perovskite BaTiO3 with 2 Nd for Ba and 1 Ba vacancy in 8 formula units, lowest arrangement found, stress-free, space group P4mm, pseudocubic axes a ≤ b ≤ c / DFT (LDA) (remark: not checked against measurements; the cell is polar, so this may be a frozen ferroelectric's response; includes local shifts around the defects) / P_ionic from formal oxidation states: 16.6 μC/cm²
perovskite SrHfO₃ with Sr partly replaced by 1 Bi and 1 K in 8 formula units, lowest-energy configuration found, zero stress, space group Pm, pseudocubic axes with a ≤ b ≤ c / DFT (LDA) (remark: not checked against measurements; the cell is polar, so this may be a frozen ferroelectric's response; includes local shifts around the defects) / P_ionic from formal oxidation states: 5.5 μC/cm²